Cu3Au-type MnNi3; DFT-r2SCAN; electronic density of states near the Fermi level (within about 0.2 eV) 0.475 states/eV per atom; average Fermi velocity 4.680 10⁵ m/s; near-EF spin polarization -19.91 %; highest spin moment of any atom 3.561 μ_B; vs experimental value: ordered moment = 3.18 μB (for Mn, ordered alloy, average Mn moment)
AsGaAl2N4 (P-42m); DFT (LDA); electronic density of states near the Fermi level (within about 0.2 eV) 0.184 states/eV per atom
PtTe (P63/mmc); DFT-PBEsol; electronic density of states near the Fermi level (within about 0.2 eV) 0.548 states/eV per atom; average Fermi velocity 6.682 10⁵ m/s
monoclinic MoTiIrAl6 (P2, no. 3), at 7.5 GPa; DFT-PBE; electronic density of states near the Fermi level (within about 0.2 eV) 0.554 states/eV per atom